| compound | space group | case | theory | result |
|---|---|---|---|---|
| CdRbCl₂Br | P4/mmm | - | HSE06 hybrid DFT | bulk modulus 31 GPa |
| Ni2CuIn | P4/mmm | - | DFT (PBEsol) | bulk modulus 164 GPa |
| Sn₄SrSe₄S | Immm | - | DFT (PBEsol) | formation energy -0.76 eV per atom |
| tetragonal CdCu₂GeSe₄ | - | - | PET-OMat-S+D3(BJ) (machine-learned potential) | volume 22.9 Å³ per atom |
| OsRbF₆ | R3̄m | - | r2SCAN meta-GGA | computed band gap 2.04 eV |
| CuZn₂La₂ | C2/m | - | DFT (PBEsol) | elastic Debye temperature 179.3 K |
| Sc4ZrS | C2/c | - | DFT-LDA | density of states within about 0.4 eV of the Fermi level 1.101 states/eV per atom |
| GeCl₃ | R3̄ | 4 GPa | HSE06+D3 | computed band gap 4.97 eV |
| CuCd₆ | R3̄ | using the Ag₆Cu cell parameters | r2SCAN meta-GGA | density of states within about 0.2 eV of the Fermi level 0.297 states/eV per atom |
| In₂Cu₂MgS₅ | Cc | - | r2SCAN meta-GGA | hole mass (harmonic mean over directions) 0.718 m_e; energy relative to the Cm order -1.247 meV/atom |
| CH4N2O | P21212 | - | rVV10 | lattice constant a 4.125 Å; lattice constant b 6.892 Å; lattice constant c 4.719 Å; density 1.486 g/cm³; mean distance to the nearest neighbour 1.084 Å |
| AlGa₇TeSe₇ | P3m1 | 1 GPa | HSE06+D3 | lattice constant a 3.776 Å; lattice constant c 32.12 Å; density 5.006 g/cm³; mean distance to the nearest neighbour 2.457 Å; shortest distance from Al to its first shell of neighbours 2.445 Å; longest distance from Al to its first shell of neighbours 2.485 Å |